Computed values

r2SCAN ΔSCF on r2SCAN+rVV10 geometries gives a surface Zr atom (bonded to H and 6 O; 1.3 Å below the adsorbate-free surface's top heavy atom) beside reacted SiHMe3 (split into C3H9Si (on O) and H (on Zr)) on clean (1̄11) face of ZrO₂ in the monoclinic phase (coverage 0.75 per nm²) (remark: its lab check passed, but had no case like this; its calibration, in a metal, may not carry over; other products may be lower; less sure for a transition metal in a compound) a Zr 3d5/2 core-electron binding energy (CEBE) from the adsorbate-free substrate's vacuum level on a scale anchored to one measured line of 186.42 eV.